With HISS, we obtain for an arsenic-on-oxygen substitution ($\mathrm{As_{O}}$) in α-alumina (R-3c) (total magnetization (μB): 0 for q = +1, 1 for q = 0) (remark: a lower electronic state was found; such values missed their lab check) a vertical emission energy if radiative (electron capture at charge +1) of 2.24 eV, a vertical photoionization energy (electron release from charge 0) of 6.81 eV, a vertical emission energy if radiative (hole capture at charge 0) of 2.64 eV and a vertical photoionization energy (hole release from charge +1) of 7.21 eV.

Calculations on the gas-phase ligand exchange ReF6 + SiH3N(CH3)2 → Re(N(CH3)2)F5 + SiH3F with r2SCAN-D4 on a saddle from the learned potential OrbMol-v2 (remark: not checked against measurements; DFT didn't confirm this saddle; strong spin-orbit coupling is left out) yield a transition-state electronic energy relative to the separated reactants (doublet path) of -20.8 kJ/mol.

With r2SCAN on r2SCAN+rVV10 geometries, we obtain for intact adsorbed SiCl4 on F/AlN(0001) at θ = 0.75 F per surface Al (areal coverage of 1.00 per square nanometer) (remark: the slab has an unscreened polarization field; at best metastable, as a reacted form is lower; a bond of the surface opens) a shift of the vacuum level by the adsorbate (relative to the adsorbate-free surface) of 0.25 eV.

With RPBE//rev-vdW-DF2, we obtain for the reaction HCOOH* → CHOH* + O* on Pt(111) (remark: not checked against measurements) a reaction energy (each species adsorbed separately) of 1.07 eV.

Calculations on a sodium-on-magnesium substitution next to a titanium-on-magnesium substitution ($\mathrm{Na_{Mg}}$–$\mathrm{Ti_{Mg}}$) in periclase (magnesium oxide) (charge -1, spin 1, about C2v symmetry, nucleus: O with 5 Mg at 2.07 to 2.13 Å and 1 Ti at 2.17 Å, 2.17 Å from the atom with the most spin, mean of 2 alike) with PBEsol on HSE06 geometries yield an isotropic ¹⁷O hyperfine coupling a of 1.23 MHz, an axial ¹⁷O hyperfine coupling b (A∥ = a + 2b) of -1.92 MHz and a net spin on the atom (in its Voronoi cell) of 0.034 electrons.

With r2SCAN, we obtain for a fluorine-on-tellurium substitution ($\mathrm{F_{Te}}$) in zinc-blende cadmium telluride (in the q = -1 charge state) (remark: such values missed their lab check, which had only other elements) an initial-state Te 3d binding-energy shift from the perfect crystal (mean over 4 atoms 5.1 Å from the defect's centre) of -0.42 eV.

With PBEsol, we obtain for the open step along [11-2] on the N-ended (111) surface of TiN (Fm-3m) (unreconstructed, one layer high, from the vicinal (7 11 9) surface with terraces 13.4 Å wide, lowest-energy edge termination in PBEsol at midway chemical potentials, whose least coordinated atom is N with 3 neighbours, with 1 fewer N atom per period than the crystal and its terraces would have, mean over the N atoms with 3 neighbours within 2.53 Å) an outward displacement from the bulk site (normal to the vicinal surface) of -0.19 Å and a mean change in its bond lengths from the bulk of -9.6 %.

Calculations on an O atom (bonded to 1 In, 1 Ga and 2 Zn; 3.12 Å from the defect) at an O vacancy holding one H (charge +1; as H on metal; the missing O was bonded to 3 In and 1 Zn; nearest metals In at 2.2 Å, In at 2.5 Å, Zn at 2.5 Å, In at 2.5 Å and In at 3.0 Å) in amorphous In-Ga-Zn oxide (In:Ga:Zn = 1:3:6) with LAK on r2SCAN geometries (remark: such values missed their lab check; a learned potential made the glass) yield a quadrupole coupling C_Q of ¹⁷O of 1.88 MHz.

Calculations on a random O atom in amorphous indium gallium zinc oxide with an atomic ratio of In:Ga:Zn = 2:1:2 (no defects introduced) with LAK with a full core hole on r2SCAN geometries (remark: such values missed their lab check; a learned potential made the glass) yield a centroid of the O K-edge absorption (over 528 to 548 eV, with 1 eV broadening, calibrated to ZnO's measured peak, mean over 56 sites) of 538.45 eV, a centroid of the O K-edge absorption (over 528 to 548 eV, with 1 eV broadening, calibrated to ZnO's measured peak, lowest of 56 sites) of 537.91 eV, a centroid of the O K-edge absorption (over 528 to 548 eV, with 1 eV broadening, calibrated to ZnO's measured peak, highest of 56 sites) of 539.12 eV, a scatter (1σ) of the centroid of the O K-edge absorption (over 56 sites) of 0.27 eV and a centroid of the O K-edge absorption (over 528 to 548 eV, with 1 eV broadening, calibrated to ZnO's measured peak, mean over the 5 sites where it's bonded to 2 Ga and 1 Zn) of 538.72 eV.

With r2SCAN with half a core hole, we obtain for an O atom (neighbours Ga at 1.97 Å (which has 6 O), In at 2.06 Å (5 O), In at 2.22 Å (6 O), Ga at 2.30 Å (5 O); 2.05 Å from the defect) at an O vacancy (charge +2; the missing O was bonded to 2 In and 1 Ga; nearest metals In at 2.2 Å, In at 2.2 Å, Ga at 2.9 Å, In at 3.1 Å and Ga at 3.2 Å) in amorphous In-Ga oxide (In:Ga = 2:1) (1 eV broadening, energy scale calibrated to ZnO's measured peak) (remark: not checked against measurements; a learned potential made the glass) a peak cross-section of the O K-edge absorption (1st of 3 peaks) of 0.98 Mb, a peak cross-section of the O K-edge absorption (2nd of 3 peaks) of 0.72 Mb and a peak cross-section of the O K-edge absorption (3rd of 3 peaks) of 0.91 Mb.

With DD-RSH-CAM, we obtain for an oxygen-on-arsenic substitution ($\mathrm{O_{As}}$) in luzonite Ga$_3$AlAs$_4$ (P-43m) (ordered alloy) (remark: a further charge may be stable; this method missed its lab check) a highest stable charge of 1 e and a lowest stable charge of -1 e.

Calculations on an O atom (bonded to 4 In; to 3 In without the defect; 2.67 Å from the defect) at interstitial H (charge -1; as H on metal; nearest metals In at 1.8 Å, In at 2.1 Å, In at 2.8 Å, Ga at 3.1 Å and In at 3.2 Å) in amorphous indium gallium zinc oxide with an atomic ratio of In:Ga:Zn = 2:1:1 with LAK on r2SCAN geometries (remark: such values missed their lab check; a learned potential made the glass; usually not the lowest form at this charge) yield a quadrupole coupling C_Q of ¹⁷O of 1.15 MHz.

Calculations on Co(CO)3(NO) adsorbed on Al/Co-terminated CoAl(110) precovered with 4.4 CO per nm² (0.91 nm² cell) with rev-vdW-DF2 (remark: this method missed its lab check on clean surfaces; an adsorbed state may be short-lived) yield a change in adsorption energy from the clean surface (positive if weaker) of 0.23 eV.

With optB88-vdW//rev-vdW-DF2, we obtain for the reaction MoOF4* → MoOF3* + F* on Mo(110) precovered with 10.7 F per nm² (1.12 nm² cell) (remark: the same calculation in rev-vdW-DF2 missed its lab check on clean surfaces' barriers; the layer rearranges into a higher form than its reference, and a lower one may exist; an adsorbed state may be short-lived; the layer has a lower arrangement that the search missed) an activation barrier from the adsorbed reactant of 0.17 eV.

Calculations on the Ru(0001)/w-Al$_{0.67}$Sc$_{0.33}$N(0001)/Ru(0001) junction in short circuit (8 cation planes thick, ordered alloy with zigzag chains of the rarer cation, hcp Ru strained to fit the film, abrupt single-domain model, with 1 N added for each outermost cation at its top interface, polarized toward the top interface) with r2SCAN+rVV10 (remark: not checked against measurements) yield an out-of-plane electric field in the film (negative if it opposes the polarization) of 2.5 MV/cm.

Calculations on a monolayer of TiOBr$_2$ isostructural with NbOI$_2$ (polar input structure, geometry optimized) with LDA (remark: not checked against measurements) yield a valence band maximum relative to the vacuum above of -6.761 eV and a conduction band minimum relative to the vacuum above of -5.648 eV.

With ωB97M-V/C-PCM//B3LYP-D4 with no outer waters, we obtain for the aqueous equilibrium [Pt(C2H7NO)(H2O)2]²⁺ + C2H7NO ⇌ [Pt(C2H7NO)2]²⁺ + 2 H2O (ligand, in any protonation state: ethanolamine) (remark: the same calculation in ωB97M-V/SMD missed its lab check) a log10 of the binding constant at 25 °C of 19.5.

Calculations on interstitial Si near the interface of HfO2/SiO2 on Si(001) (1.7 Å into the amorphous SiO2 from interface 2, the first interface of SiO2 with HfO2, bonded to 2 O at charge +2, bonded to 3 O + 1 Si at charge 0, Fermi level at the VBM of Si, against Si) with HISS (remark: one site in one model; includes a wider rearrangement of the stack; not converged with the cell's size; not checked against measurements) yield a formation energy (charge +2) of -0.42 eV and a formation energy (charge +1) of 0.94 eV.

With HISS, we obtain for a near-interface V_N plus S for SiO$_2$ on Si$_3$N$_4$ (1.1 Å from interface 1 on the amorphous SiO$_2$ side) (remark: one site in one model; the same calculation in HSE06 missed its lab check) a transition level above valence band of amorphous Si3N4 (+1/-1) of 3.26 eV.

With r2SCAN, we obtain for Ta diffusion along the coincidence interface of Ru(0001) with Ta-terminated WC-type TaN(0001) (16:13 lattice match, 13.9° rotation, strains of 2.2% and 2.2% in TaN) (remark: this method missed its lab check; an idealized interface; metastable, as the host can rebuild around the defect) an activation energy including any defect formation (along [2-1-10]) of 3.89 eV, an activation energy including any defect formation (along [01-10]) of 3.89 eV, an activation energy in the easiest direction minus the bulk's of -1.20 eV and an activation energy in the easiest direction minus the bulk's, plus the segregation energy of -1.41 eV.

Calculations on Mg on Al's site next to Si on Al's site in rhombohedral LaAlO3 (R-3c) (in its lowest form at each charge) with HSE06 (remark: rough, as the host's stress is far from linear; the supercell may bias an open shell's anisotropy; not checked against measurements) yield a transition level above the valence band top at a hydrostatic volume change of -1.5% (+2/+1) of 0.097 eV, a transition level above the valence band top at a hydrostatic volume change of +1.5% (+2/+1) of 0.145 eV, a transition level above the valence band top at +2% biaxial strain in the (001) plane (+2/+1) of 0.158 eV, a transition level above the valence band top at -1% strain under uniaxial stress along [100] in the most favourable orientation (+2/+1) of 0.022 eV and a transition level above the valence band top at +1% strain under uniaxial stress along [100] in the most favourable orientation (+2/+1) of 0.098 eV.

With rev-vdW-DF2, we obtain for SiHI$_2$ on Co/Si-terminated CoSi(100) with preadsorbed acac (2.6 nm⁻²) (1.56 nm² cell, acac: acetylacetonate) (remark: this method missed its lab check on clean surfaces) a formation energy (against HI(g), SiH4(g) and H2(g)) of -2.42 eV.

Calculations on the reaction Zn* + 2 F* + 2 Hdmae(g) → Zn vacancy + Zn(dmae)2(g) + 2 HF(g) (dmae = 2-dimethylaminoethoxide) at a top Zn atom (originally bonded to 5 F) on (110) facet of ZnF$_2$ (simulation cell with a 1.65 nm² cross-section parallel to the surface) with ωB97M-V//r2SCAN+rVV10 (remark: r2SCAN+rVV10 missed its lab check on which materials etch) yield an overall reaction energy per atom removed of 3.50 eV.

With TASK, we obtain for an O vacancy near the a-Al$_2$O$_3$/SnO(001) interface (a-Al$_2$O$_3$ side, 3.8 Å from interface 2, site with 3 Al nearest neighbors) (remark: one site in one model; shallow levels aren't counted) a stable charge across the gap of SnO of 0.00 e.